DFT results

a neutral Sc atom interacting with a neutral Ir atom in vacuum (energies in the center-of-mass system, collision at zero impact parameter, lowest state found) was studied in scalar-relativistic r2SCAN (remark: not checked against measurements), where its minimum approach distance at an energy of 300 eV equals 0.845 Å, its minimum approach distance at an energy of 1000 eV equals 0.628 Å and its minimum approach distance at an energy of 3000 eV equals 0.4472 Å.
Within r2SCAN+rVV10, the reaction C2H4(g) → C2H4* (addition to dangling bonds; one C atom bonds to each site) at an atom of a step's edge and the lower terrace's nearest (bare C and bare Si) on 4H-SiC(0001) with single-bilayer steps and hydrogen passivation everywhere but the reaction site (surface supercell of 2.62 nm²) is found to have a zero-point energy correction to the activation energy from the adsorbed state of 0.02 eV, a ΔE_ZPE of the TS with respect to the separated reactants of 0.03 eV, a ΔE_ZPE of adsorption, prior to reaction of 0.01 eV and a change in the product's energy relative to the separated reactants on including ZPE of 0.18 eV.
Within DD-PBE0, an O vacancy in amorphous In-Ga-Zn oxide (In:Ga:Zn = 1:4:1) (174-atom sample no. 1, Fermi level at the conduction band minimum, against ½O2) (remark: a learned potential made the glass; not checked against measurements) is found to have an E_form (q = +2, most stable site) of 3.07 eV.
K atom adsorbed on the surface of a freestanding 1T-HfS₂ monolayer was studied in hybrid DFT (HSE06) (remark: depends on the cell's size; not checked against measurements), where its binding energy of the free neutral atom to the sheet (positive if bound) equals 2.45 eV.
a polar o-phase (Pca21) Hf₀.₅Zr₀.₅O₂ (001) film with 6 layers of metal ions and vacuum on both sides ([001] polar axis, layer-by-layer Hf/Zr ordering, NH₃ adsorption on both faces (2 per face per 26 Å²), faces assigned by as-cut polarity) was studied in r2SCAN+rVV10 (remark: not checked against measurements; the film left that phase as it relaxed, and what it became depends on the search), where its surface excess stress per side of the slab, parallel to the 5.04 Å cell axis (negative if compressive) equals -10.21 N/m, its surface excess stress per side of the slab, at right angles to the 5.04 Å cell axis (negative if compressive) equals -6.26 N/m and its absolute in-plane excess shear stress per surface parallel to the 5.04 Å cell edge equals 0.37 N/m.
Within r2SCAN+rVV10, the reaction O-H* + SiHCl3 → O-SiCl3* + H2 on amorphous SiO2 with 4.1 OH per nm² (1.45 nm² cell) (remark: this method missed its lab check on barriers; one patch of a glass that a learned potential made; the slab has a lower form) is found to have an activation energy from the adsorbed state of 1.21 eV and a ΔETS (vs. separated reactants) of 0.58 eV.
NbNiSi [Pnma] (r2SCAN structure, axes b < a < c) was studied in DFT (r2SCAN), where its resistivity–mean free path product for transport along a, constant-λ approximation equals 13.5 ×10⁻¹⁶ Ω m², its ρ₀λ product along b (constant mean free path approximation) equals 24.8 ×10⁻¹⁶ Ω m², its product of bulk resistivity and electron mean free path for current along c, with constant mean free path equals 18.8 ×10⁻¹⁶ Ω m² and its ρλ (constant λ, from direction-averaged σ) equals 17.9 ×10⁻¹⁶ Ω m².
single Al atom on free-standing ML 1T-ZrS₂ with a top-bottom S vacancy pair at the shortest possible separation (relaxed adsorption geometry) was studied in r2SCAN+rVV10, where its q_Bader(Al) equals 0.62 e, its minimum Al–S separation equals 2.33 Å and its minimum Al–Zr separation equals 2.81 Å.
Within DFT (r2SCAN), a threefold-coordinated Si atom with one dangling bond and three O neighbours, near the interface between SiO₂ and Si₀.₅Ge₀.₅(001) strained to the Si lattice (3.6 Å into the amorphous SiO2 from interface 2, total charge 0, reaction: Si• + H2O → Si-OH + H) (remark: one path at one site in one model; an end point may not be fully relaxed; not checked against measurements) is found to have an activation energy of the reverse reaction of 0.78 eV.
a single copper adatom on Cu(111) under a 1.5% biaxial compressive strain was studied in transition-state theory on r2SCAN+rVV10 (remark: not checked against measurements; only a scale, as the barrier is under 3 kT), where its adatom hop rate per path along the easy diffusion direction at 25 °C equals 2.7e+11 s⁻¹, its adatom hop rate per path along the easy diffusion direction at 100 °C equals 4e+11 s⁻¹, its adatom hop rate per path along the easy diffusion direction at 250 °C equals 6.3e+11 s⁻¹ and its adatom hop rate per path along the easy diffusion direction at 400 °C equals 8.1e+11 s⁻¹.
breakdown of CCHCCO already adsorbed on ruthenium (101̄1) into CCHC* and CO* was studied in rev-vdW-DF2 (remark: not checked against measurements), where its surface reaction energy ΔE, each adsorbate in its own cell equals -0.77 eV.
Within HSE06 on r2SCAN geometries, an O atom (bonded to 1 In and 3 Zn; 2.75 Å from the defect) at an O vacancy holding one H (charge -1; as H on metal; the missing O was bonded to 1 In and 3 Zn; nearest metals Zn at 1.8 Å, Zn at 2.2 Å, In at 2.3 Å, Zn at 2.5 Å and Zn at 3.1 Å) in indium zinc oxide (amorphous, 1 In per 5 Zn) (remark: such values missed their lab check; a learned potential made the glass; it may ionize in a larger cell; metals trap two of the electrons, and in HSE06 such forms are almost never as stable as charge +1) is found to have a ¹⁷O quadrupolar coupling constant C_Q of 3.89 MHz.
Within r2SCAN+rVV10, a polar o-phase (Pca21) ZrO₂ (110) film with 8 layers of metal ions and vacuum on both sides (unpassivated surfaces, 2×1 lateral cell, c as the polar axis) (remark: not checked against measurements) is found to have a mean metal–ligand bond distance ⟨d⟩ in metal layer 1 numbered from the surface and averaged over the two faces of 2.075 Å, a mean metal–ligand bond distance ⟨d⟩ in metal layer 2 numbered from the surface and averaged over the two faces of 2.143 Å, a mean metal–ligand bond distance ⟨d⟩ in metal layer 3 numbered from the surface and averaged over the two faces of 2.144 Å and a mean metal–ligand bond distance ⟨d⟩ in metal layer 4 numbered from the surface and averaged over the two faces of 2.148 Å.
InPtLi₂ [F4̄3m] was studied in DFT-PBEsol (remark: not checked against measurements), where its product of bulk resistivity and electron mean free path, ρ₀λ, for constant mean free path equals 9.31 ×10⁻¹⁶ Ω m².
Within optB88-vdW on rev-vdW-DF2 geometries, an ordered monolayer of the thiol C6H6S (R-SH → RS* + H*, R = phenyl, H* on a surface anion) on Al₂O₃(0001) (α phase, clean surface) (1-molecule cell, 2.56 molecules/nm²) (remark: not checked against measurements) is found to have a reaction energy per molecule relative to the uncoated surface and gas-phase molecules (negative = favorable) of -2.40 eV.
gaseous Ge(CH2Ph)Cl3 (name: (benzyl)trichlorogermane) was studied in ωB97M-V without VV10//ωB97X-D3(BJ) (remark: not checked against measurements), where its α_iso (static, electronic) equals 22.6 Å^3.
Within transition-state theory on PBEsol with r2SCAN+rVV10's prefactor, Rh/Mo(110), single adatom at a close-packed step (remark: the same calculation in r2SCAN+rVV10 missed its lab check on barriers) is found to have a terrace diffusion hop rate per path at 25 °C of 1.0 s⁻¹, a terrace diffusion hop rate per path at 100 °C of 300 s⁻¹, a terrace diffusion hop rate per path at 250 °C of 190000 s⁻¹ and a terrace diffusion hop rate per path at 400 °C of 6.8e+06 s⁻¹.
D022 Ni₃V (r2SCAN-optimized geometry) was studied in PBEsol + Boltzmann transport with a constant relaxation time (remark: the same calculation in r2SCAN missed its lab check on Hall coefficients for a constant mean free path; a component's sign depends on the scattering that is assumed), where its normal Hall coefficient at 295 K (low field along a, negative for n-type conduction) equals 1.36 ×10⁻¹⁰ m³/C, its ordinary Hall coefficient R0 in the low-field limit (T = 295 K, H ∥ c, negative for electrons) equals 4.28 ×10⁻¹⁰ m³/C and its direction-averaged ordinary low-field Hall coefficient RH at 295 K (negative for electrons) equals 2.33 ×10⁻¹⁰ m³/C.
Within ωB97M-V//r2SCAN+rVV10, the reaction Co(acac)* + Cl* → CoCl(acac)(g) at the added Co atom (originally bonded to 4 Cl) on CoCl₂(101̄4) with a single CoCl₂ unit added (cell area 1.49 nm²) (remark: not checked against measurements) is found to have a desorption energy of the volatile etch product of 1.83 eV.
An O atom (bonded to 2 In and 2 Zn; 3.44 Å from the defect) at an O vacancy (charge 0; the missing O was bonded to 2 Ga and 1 Zn; nearest metals Ga at 2.3 Å, Zn at 2.7 Å, Ga at 3.1 Å, Ga at 3.2 Å and Zn at 3.5 Å) in amorphous-phase InGaZnO₄ was studied in HSE06 on r2SCAN geometries (remark: such values missed their lab check; a learned potential made the glass; includes a lasting rearrangement of the glass), where its ¹⁷O quadrupolar coupling constant C_Q equals 2.58 MHz.
pyrite-type NiAs2 [Pa-3] (r2SCAN structure) was studied in DFT (r2SCAN), where its Sharvin conductance per unit area through the (001) plane equals 0.209 ×10¹⁵ S/m², its Sharvin conductance per unit area through the (110) plane equals 0.207 ×10¹⁵ S/m² and its Sharvin conductance per unit area through the (111) plane equals 0.206 ×10¹⁵ S/m².
an isolated pair of neutral N and Ti atoms (lowest electronic state found, relative to the separate atoms) was studied in scalar-relativistic Hartree-Fock (remark: not checked against measurements), where its interaction energy at a separation of 0.35 Å equals 969.9 eV, its interaction energy at a separation of 0.4 Å equals 703.9 eV, its interaction energy at a separation of 0.45 Å equals 524.1 eV, its interaction energy at a separation of 0.5 Å equals 392.1 eV, its interaction energy at a separation of 0.6 Å equals 215.6 eV and its interaction energy at a separation of 0.7 Å equals 118.4 eV.
Within hybrid DFT (HSE06), an O vacancy with added N near the interface of amorphous Al2O3 on bixbyite In2O3(001) (4.7 Å into the bixbyite In2O3 from interface 1) (remark: one site in one model; a metastable level; this method missed its lab check) is found to have a position of the +2/+1 defect level above the bixbyite In₂O₃ valence band maximum of 1.72 eV and a position of the +1/0 defect level above the bixbyite In₂O₃ valence band maximum of 1.48 eV.
Cu_6 on clean Si(100)-p(2×2) with buckled dimers (lowest-energy isomer identified, without surface reaction) was studied in DFT-PBEsol (remark: the same calculation in r2SCAN+rVV10 missed its lab check; an atom lies within the surface; a cluster fell apart in this method), where its Eb/n relative to isolated adatoms (positive = attractive) equals 0.40 eV, its per-atom energy with the bulk metal as zero equals 0.37 eV, its cluster binding energy per atom with respect to atoms in vacuum (> 0 if bound) equals 3.71 eV, its binding energy relative to separate adsorbed clusters of 4 and 2 atoms (positive if bound) equals 1.26 eV and its binding energy relative to separate adsorbed clusters of 3 and 3 atoms (positive if bound) equals 1.09 eV.